DFT results

PbCu2MgSnTe4 (space group Cm) by r²SCAN+rVV10 → crystallographic density Dx 6.60 g/cm3, cohesive energy per atom 3.30 eV per atom
In2C3Te3 (space group P-3m1) by r²SCAN+rVV10 → crystallographic density Dx 5.40 g/cm3, energy relative to the most stable decomposition products 34 meV per atom, cohesive energy per atom 4.72 eV per atom
Al5O6(NO2)(OH)2 (space group P-1) by r²SCAN+rVV10 → crystallographic density Dx 3.27 g/cm3, energy relative to the most stable decomposition products 75 meV per atom, cohesive energy per atom 5.64 eV per atom
WReB (space group P4/mbm) by r2SCAN → crystallographic density Dx 17.79 g/cm3, energy relative to the most stable decomposition products 43 meV per atom, cohesive energy per atom 7.43 eV per atom, N(EF) 0.46 per eV per atom
Pt4ZnB2 (space group P-3m1) by r2SCAN → crystallographic density Dx 15.84 g/cm3, energy relative to the most stable decomposition products 91 meV per atom, cohesive energy per atom 5.51 eV per atom, N(EF) 0.33 per eV per atom
thorium monotelluride (ThTe) (space group Fm-3m) by r²SCAN+rVV10 → crystallographic density Dx 9.58 g/cm3, energy relative to the most stable decomposition products 99 meV per atom, cohesive energy per atom 5.61 eV per atom, N(EF) 0.79 per eV per atom [experiment: ThTe (CsCl type, Pm-3m): density = 10.63 g/cm³ (X-ray density)]
In7As5S3 (space group Cm) by r²SCAN+rVV10 → crystallographic density Dx 5.16 g/cm3, energy relative to the most stable decomposition products 35 meV per atom, cohesive energy per atom 3.33 eV per atom
rock-salt scandium arsenide by r2SCAN → crystallographic density Dx 4.84 g/cm3, energy relative to the most stable decomposition products -409 meV per atom, N(EF) 0.11 per eV per atom
B-type scandium oxide (space group C2/m) by r2SCAN → crystallographic density Dx 4.14 g/cm3, energy relative to the most stable decomposition products 66 meV per atom, cohesive energy per atom 7.11 eV per atom [experiment: density = 4.163 g/cm³ (monoclinic); Sc2O3 (Ia-3): cohesive energy = 7.07 eV per atom (heats of formation)]
MnFe3Si4 (space group R3) by r2SCAN → crystallographic density Dx 6.25 g/cm3, energy relative to the most stable decomposition products 24 meV per atom, cohesive energy per atom 4.77 eV per atom, N(EF) 0.53 per eV per atom
PbAs2O6 (space group P6_3/mcm) by r2SCAN → crystallographic density Dx 6.58 g/cm3, energy relative to the most stable decomposition products -67 meV per atom, cohesive energy per atom 4.24 eV per atom [experiment: PbAs2O6 (P-31m): density = 6.42 g/cm³ (288 K)]
thallium metaphosphate (TlPO3) (space group P2_1/c) by r2SCAN → crystallographic density Dx 5.74 g/cm3, cohesive energy per atom 4.78 eV per atom
Ta5C4 (space group I4/m) by r2SCAN → crystallographic density Dx 14.53 g/cm3, energy relative to the most stable decomposition products 24 meV per atom, cohesive energy per atom 8.50 eV per atom, N(EF) 0.31 per eV per atom
CaScAu2 (space group Fm-3m) by PBEsol → crystallographic density Dx 9.70 g/cm3, N(EF) 0.69 per eV per atom
Pb4PdS4 (space group R3m) by rev-vdW-DF2 → crystallographic density Dx 7.62 g/cm3, energy relative to the most stable decomposition products 88 meV per atom, N(EF) 0.11 per eV per atom
Y3GeSi5 (space group P-62m) by r2SCAN → crystallographic density Dx 4.54 g/cm3, energy relative to the most stable decomposition products 122 meV per atom, cohesive energy per atom 4.93 eV per atom, N(EF) 0.61 per eV per atom
tin diselenide (SnSe2) (space group P4_2/nmc) by r²SCAN+rVV10 → crystallographic density Dx 5.22 g/cm3, energy relative to the most stable decomposition products 67 meV per atom, cohesive energy per atom 3.33 eV per atom [experiment: SnSe2 (P-3m1): cohesive energy = 3.03 eV per atom (heats of formation); SnSe2 (trigonal, P-3m1): density = 6.01 g/cm³]
MgAl2Si3O10 (space group P-1) by r2SCAN → crystallographic density Dx 3.61 g/cm3, energy relative to the most stable decomposition products 56 meV per atom, cohesive energy per atom 6.28 eV per atom
HfMoC2 (space group P4/mmm) by r2SCAN → crystallographic density Dx 10.96 g/cm3, energy relative to the most stable decomposition products 193 meV per atom, cohesive energy per atom 7.24 eV per atom, N(EF) 0.39 per eV per atom
BaYAlTiO6 (space group Cm) by r2SCAN → crystallographic density Dx 5.74 g/cm3, energy relative to the most stable decomposition products 85 meV per atom, cohesive energy per atom 6.59 eV per atom
Na2Hf2Sb2O (space group I4/mmm) by r2SCAN → crystallographic density Dx 6.97 g/cm3, cohesive energy per atom 4.54 eV per atom, N(EF) 0.417 per eV per atom
Y2Mo4O15 (space group P2_1/c) by r2SCAN → crystallographic density Dx 3.98 g/cm3, energy relative to the most stable decomposition products -3 meV per atom, cohesive energy per atom 6.10 eV per atom
BiSbO3 (space group P41) by r2SCAN → crystallographic density Dx 7.83 g/cm3, cohesive energy per atom 4.01 eV per atom
Ti4NbN4 (space group I4/m) by r2SCAN → crystallographic density Dx 5.89 g/cm3, energy relative to the most stable decomposition products 31 meV per atom, cohesive energy per atom 6.63 eV per atom, N(EF) 0.43 per eV per atom